Calculated properties

Task: estimate the DFT-r2SCAN result for Sc4RhGe8 in Pmm2.
Answer: Sc 3d projected DOS at the Fermi level (states/eV per Sc atom) 0.49, Rh 4d projected DOS at the Fermi level (states/eV per Rh atom) 0.48, Ge 4s projected DOS at the Fermi level (states/eV per Ge atom) 0.028 and Ge 4p projected DOS at the Fermi level (states/eV per Ge atom) 0.24

Q: What does DFT-r2SCAN give for YFe₂Ge₂ in I4/mmm, no. 139?
A: The Y 4d projected DOS at the Fermi level (states/eV per Y atom) is 0.35, the Fe 3d projected DOS at the Fermi level (states/eV per Fe atom) is 0.41, the Ge 4s projected DOS at the Fermi level (states/eV per Ge atom) is 0.015 and the Ge 4p projected DOS at the Fermi level (states/eV per Ge atom) is 0.16.

Q: What does r²SCAN+U give for Na5CeO4 in C2/m?
A: The Ce 5d projected DOS at the Fermi level (states/eV per Ce atom) is 0.008, the Ce 4f projected DOS at the Fermi level (states/eV per Ce atom) is 0.050 and the O 2p projected DOS at the Fermi level (states/eV per O atom) is 0.019.

Q: What does DFT-r2SCAN give for Pt2ZnAl3 in Pmc21?
A: The Pt 5d projected DOS at the Fermi level (states/eV per Pt atom) is 0.10, the Zn 3d projected DOS at the Fermi level (states/eV per Zn atom) is 0.005 and the Al 3p projected DOS at the Fermi level (states/eV per Al atom) is 0.16.

Q: What does DFT-r2SCAN give for Zr₂AlN in R3̄m, no. 166?
A: The Zr 4d projected DOS at the Fermi level (states/eV per Zr atom) is 0.57, the Al 3p projected DOS at the Fermi level (states/eV per Al atom) is 0.16 and the N 2p projected DOS at the Fermi level (states/eV per N atom) is 0.061.

Task: estimate the DFT-r2SCAN result for MnPd12Au3 in P4/mmm.
Answer: Mn 3d projected DOS at the Fermi level (states/eV per Mn atom) 0.14, Pd 4d projected DOS at the Fermi level (states/eV per Pd atom) 1.04 and Au 5d projected DOS at the Fermi level (states/eV per Au atom) 0.16

Q: What does DFT-r2SCAN give for NiIr₂Ga₃ in P3̄m1, no. 164?
A: The Ni 3d projected DOS at the Fermi level (states/eV per Ni atom) is 0.39, the Ir 5d projected DOS at the Fermi level (states/eV per Ir atom) is 0.26, the Ga 4s projected DOS at the Fermi level (states/eV per Ga atom) is 0.053 and the Ga 4p projected DOS at the Fermi level (states/eV per Ga atom) is 0.11.

Q: What does DFT-r2SCAN give for RhGe₄ in P3₁21, no. 152?
A: The Rh 4d projected DOS at the Fermi level (states/eV per Rh atom) is 0.21, the Ge 4s projected DOS at the Fermi level (states/eV per Ge atom) is 0.058 and the Ge 4p projected DOS at the Fermi level (states/eV per Ge atom) is 0.23.

Task: estimate the DFT-r2SCAN result for Ti₅CuZn₄ in Pmma, no. 51.
Answer: Ti 3d projected DOS at the Fermi level (states/eV per Ti atom) 0.99, Cu 3d projected DOS at the Fermi level (states/eV per Cu atom) 0.12 and Zn 3d projected DOS at the Fermi level (states/eV per Zn atom) 0.017

Task: estimate the r²SCAN+rVV10 result for In₃Se in Imm2, no. 44.
Answer: In 5s projected DOS at the Fermi level (states/eV per In atom) 0.11, In 5p projected DOS at the Fermi level (states/eV per In atom) 0.23 and Se 4p projected DOS at the Fermi level (states/eV per Se atom) 0.21

Task: estimate the DFT-r2SCAN result for ThSc₃Ru₄ in R3̄m, no. 166.
Answer: Th 6d projected DOS at the Fermi level (states/eV per Th atom) 0.21, Th 5f projected DOS at the Fermi level (states/eV per Th atom) 0.058, Sc 3d projected DOS at the Fermi level (states/eV per Sc atom) 0.18 and Ru 4d projected DOS at the Fermi level (states/eV per Ru atom) 0.46

Task: estimate the DFT-r2SCAN result for La₂Pt₄AuGa₃ in P4̄m2, no. 115.
Answer: La 5d projected DOS at the Fermi level (states/eV per La atom) 0.46, La 4f projected DOS at the Fermi level (states/eV per La atom) 0.077, Pt 5d projected DOS at the Fermi level (states/eV per Pt atom) 0.17, Au 5d projected DOS at the Fermi level (states/eV per Au atom) 0.072, Ga 4s projected DOS at the Fermi level (states/eV per Ga atom) 0.057 and Ga 4p projected DOS at the Fermi level (states/eV per Ga atom) 0.36

Task: estimate the DFT-r2SCAN result for Sr₂PtCuP₂ in P6̄m2, no. 187.
Answer: Sr 4d projected DOS at the Fermi level (states/eV per Sr atom) 0.13, Pt 5d projected DOS at the Fermi level (states/eV per Pt atom) 0.36, Cu 3d projected DOS at the Fermi level (states/eV per Cu atom) 0.12 and P 3p projected DOS at the Fermi level (states/eV per P atom) 0.33

Task: estimate the DFT-r2SCAN result for Sc₂Si in P6̄2m, no. 189.
Answer: Sc 3d projected DOS at the Fermi level (states/eV per Sc atom) 0.61 and Si 3p projected DOS at the Fermi level (states/eV per Si atom) 0.13

Task: estimate the DFT-r2SCAN result for LaY₅Al₄ in P4/mmm, no. 123.
Answer: La 5d projected DOS at the Fermi level (states/eV per La atom) 1.25, La 4f projected DOS at the Fermi level (states/eV per La atom) 0.15, Y 4d projected DOS at the Fermi level (states/eV per Y atom) 0.54 and Al 3p projected DOS at the Fermi level (states/eV per Al atom) 0.15

Task: estimate the DFT-r2SCAN result for Sc₄CO₂N in I4/mmm, no. 139.
Answer: Sc 3d projected DOS at the Fermi level (states/eV per Sc atom) 0.30, C 2p projected DOS at the Fermi level (states/eV per C atom) 0.090, O 2p projected DOS at the Fermi level (states/eV per O atom) 0.028 and N 2p projected DOS at the Fermi level (states/eV per N atom) 0.051

Q: What does DFT-r2SCAN give for Ti₃VS₄ in P2/m, no. 10?
A: The Ti 3d projected DOS at the Fermi level (states/eV per Ti atom) is 1.15, the V 3d projected DOS at the Fermi level (states/eV per V atom) is 0.62 and the S 3p projected DOS at the Fermi level (states/eV per S atom) is 0.065.

Task: estimate the DFT-r2SCAN result for Sr₃PtIn in C2/m, no. 12.
Answer: Sr 4d projected DOS at the Fermi level (states/eV per Sr atom) 0.42, Pt 5d projected DOS at the Fermi level (states/eV per Pt atom) 0.065, In 5s projected DOS at the Fermi level (states/eV per In atom) 0.038 and In 5p projected DOS at the Fermi level (states/eV per In atom) 0.76

Q: What does r²SCAN+rVV10 give for NiIrSe4 in P2/m?
A: The Ni 3d projected DOS at the Fermi level (states/eV per Ni atom) is 0.33, the Ir 5d projected DOS at the Fermi level (states/eV per Ir atom) is 0.37 and the Se 4p projected DOS at the Fermi level (states/eV per Se atom) is 0.30.

Q: What does DFT-r2SCAN give for Hf2ZrNi2Pd2As4 in Pm?
A: The Hf 5d projected DOS at the Fermi level (states/eV per Hf atom) is 0.15, the Zr 4d projected DOS at the Fermi level (states/eV per Zr atom) is 0.18, the Ni 3d projected DOS at the Fermi level (states/eV per Ni atom) is 0.15, the Pd 4d projected DOS at the Fermi level (states/eV per Pd atom) is 0.054, the As 4s projected DOS at the Fermi level (states/eV per As atom) is 0.004 and the As 4p projected DOS at the Fermi level (states/eV per As atom) is 0.059.

Task: estimate the DFT-r2SCAN result for LaZn₃In in Cmme, no. 67.
Answer: La 5d projected DOS at the Fermi level (states/eV per La atom) 1.04, La 4f projected DOS at the Fermi level (states/eV per La atom) 0.089, Zn 3d projected DOS at the Fermi level (states/eV per Zn atom) 0.010, In 5s projected DOS at the Fermi level (states/eV per In atom) 0.028 and In 5p projected DOS at the Fermi level (states/eV per In atom) 0.32

Task: estimate the DFT-r2SCAN result for Hf₄NbAl₃ in P4/mmm, no. 123.
Answer: Hf 5d projected DOS at the Fermi level (states/eV per Hf atom) 0.38, Nb 4d projected DOS at the Fermi level (states/eV per Nb atom) 0.19 and Al 3p projected DOS at the Fermi level (states/eV per Al atom) 0.098

Task: estimate the DFT-r2SCAN result for Sr₂Ni₂Ir in Immm, no. 71.
Answer: Sr 4d projected DOS at the Fermi level (states/eV per Sr atom) 0.18, Ni 3d projected DOS at the Fermi level (states/eV per Ni atom) 0.62 and Ir 5d projected DOS at the Fermi level (states/eV per Ir atom) 0.84

Q: What does DFT-r2SCAN give for V₂Ni₆Cu in P4₂/mnm, no. 136?
A: The V 3d projected DOS at the Fermi level (states/eV per V atom) is 1.20, the Ni 3d projected DOS at the Fermi level (states/eV per Ni atom) is 0.72 and the Cu 3d projected DOS at the Fermi level (states/eV per Cu atom) is 0.16.